DFT results

- Ni3Cu5 in Cmmm: OFR2 formation energy 0.04 eV/atom